Q: What does r2SCAN meta-GGA give for KGaH4 (Pnma)?
A: The mass per unit volume is 2.11 g/cm³, the signed distance to the hull of all other phases (positive above) is -51 meV atom⁻¹ and the cohesive energy of the solid is 2.43 eV per atom.

Q: What does r2SCAN+rVV10 give for Gd2O2(CN2) (P-3m1)?
A: The total magnetic moment per atom is 0.00 Bohr magnetons per atom.